DFT results

When a free-standing 2.97 nm thick (110) film of AuAl2 (space group Fm-3m) (14 atomic layers) is calculated with RPBE on rescaled r2SCAN geometries (remark: not checked against measurements), the energy ΔE above the bulk crystalline phase (T = 0 K) is 0.080 eV atom⁻¹ and the energy relative to bulk, normalised to the nominal surface area (T = 0 K) is 1.03 J m-2. When a self-supporting film (orientation (0001), thickness 0.93 nm) of titanium (Ti) (space group P6_3/mmc, no. 194) (number of atomic layers N = 4) is calculated with PBEsol on rescaled r2SCAN geometries (remark: not checked against measurements; the relaxation wasn't fully converged), the energy ΔE above the bulk crystalline phase (T = 0 K) is 0.493 eV atom⁻¹ and the energy relative to bulk, normalised to the nominal surface area (T = 0 K) is 2.17 J m-2.